Computed values

| Compound | Space group | Case | Method | Remark | ΔE_f [eV] |
|---|---|---|---|---|---|
| Co12NbTaTi2 | P4/mmm, #123 | V_Ti⁰ center, 32-atom supercell, elemental reference states | PET-OMat-S (machine-learned potential) | - | 4.05 |
| Ir3Ti2Ca | P4/mmm, #123 | V_Ca⁰ center, 54-atom supercell, elemental reference states | GGA-PBEsol | doubtful | 2.11 |
| AuBa2Sb | P4/mmm, #123 | Sb_i⁰ center, 32-atom supercell, elemental reference states | optB88-vdW | doubtful: it includes the strain energy of another functional's geometry | 1.58 |
| CuLaSrSe3 | P-1, #2 | Cu_Se⁰ center (3-fold site), 36-atom supercell, elemental reference states | r²SCAN | - | 4.13 |
| ScGe2TaO8 | I-4m2, #119 | V_Ge⁰ center (site 1 of 2), 24-atom supercell, elemental reference states | GGA-PBEsol | - | 11.42 |
| Ti2NbHf2C5 | R-3m, #166 | Ti_Nb⁰ center, 40-atom supercell, elemental reference states | r²SCAN | - | -0.56 |
| TiNbW2Al12 | Pmmm | neutral Al vacancy (site 1 of 6), 32-atom cell, from the pure elements | GGA-PBEsol | - | 1.02 |
| Ca2Pt4CuGe3 | P-4m2 | neutral Pt vacancy (site 3 of 3), 30-atom cell, from the pure elements | HSE | doubtful: it includes the strain energy of another functional's geometry | 1.57 |